Calculated properties

| Compound | Space group | Functional | Computed bandgap energy [eV] | lab value |
|---|---|---|---|---|
| Mg2SrN2 | P-3m1 | HSE | 2.95 | - |
| CrTlGeSeS3 | P21/m | HSE | 0.66 | - |
| TlLaSe2 | R-3m | r²SCAN | 2.00 | - |
| RuGa8Ag7Te4S12 | P1 | HSE | 1.30 | - |
| HfPb2O4 | P42/mbc | HSE | 3.25 | - |
| WO3 | P6mm | DD-r2SCANH with spin-orbit coupling | 4.12 | WO3 (phase not stated): band gap = 2.8 eV (indirect, approximate) |
| Al3O7P | R3m | HSE | 7.41 | - |
| MgBaSi | P4/nmm | HSE | 0.00 | - |
| Cr7Pb8SiO32 | P1 | r²SCAN | 1.38 | - |
| AuAlS2 | R-3m | r2SCAN+rVV10 | 1.92 | - |
| MgZnBe2Se4 | Pc | HSE | 3.75 | - |
| Al8InZn6Sb9Te6 | C2 | DD-r2SCANH with spin-orbit coupling | 1.95 | - |